Q: What does r²SCAN give for cation–anion codoped Pca2₁ ZrO2 (La on 6.25% of cation sites, H on 3.12% of anion sites) (σ = 0, Zr30La2O62H2 SQS (one configuration), monodomain, direction 1 = longest axis, direction 3 = +P defined from the fluorite structure) (remark: not checked against measurements)?
A: The piezoelectric coefficient d33 is -2.1 pm/V, the piezoelectric coefficient d31 is -4.3 pm/V, the piezoelectric coefficient d32 is -2.7 pm/V, the piezoelectric coefficient d15 is -4.3 pm/V, the piezoelectric coefficient d24 is 7.6 pm/V and the substrate-clamped piezoelectric response d33,f along c is -4.24 pm/V.